Simulation summary

Q: What does optB86b-vdW give for Sc₃AlN₄ [P4̄3m]?
A: The shear modulus (Hill average) is 48.76 GPa, the Young's modulus (Hill average) is 132.4 GPa, the energy of mixing from AlN and ScN in the F-43m structure is 72.86 meV/atom, the Poisson's ratio (Hill average) is 0.358, the longitudinal speed of sound in a polycrystal is 8.080 km/s and the transverse speed of sound in a polycrystal is 3.803 km/s.

Q: What does rVV10 give for a neutral phosphorus antisite on the tellurium site (PTe) in UPTe [I4/mmm] (30-atom supercell, elemental reference states) (remark: doubtful: it includes the strain energy of another functional's geometry)?
A: The formation energy is 0.32 eV.

Q: What does r2SCAN give for the (112̄0) facet of La₃P₂S [P3̄m1] (8.4 Å thick)?
A: The mean distance to the nearest neighbour is 2.862 Å, the distance between the film's outermost nuclei is 6.301 Å and the shortest distance between two atoms is 2.822 Å.

Q: What does r2SCAN give for Sc₄FeGa₃ [P4/mmm]?
A: The volume is 17.7 Å³/atom.

Task: estimate the HSE06 result for a substitutional aluminum impurity at the indium site (AlIn) (site 1 of 2) in CsInBr₃ [R3̄] (substituted fraction x = 1/6).
Answer: calculated widest gap near the Fermi level 1.656 eV and calculated gap between filled and empty levels 1.656 eV

Q: What does r2SCAN+SOC give for the (11-20) surface of Cd2HgSSe2 [P3m1] (8.5 Å film)?
A: The calculated band gap is 1.45 eV.

Q: What does r2SCAN give for ScGa₂AlO₆ [C2/c]?
A: The calculated band gap is 3.89 eV.

Task: estimate the r2SCAN result for the (100) facet of MnFe₂Ni₃ [C2/m] (3.7 Å thick).
Answer: net magnetic moment 2.11 μB/atom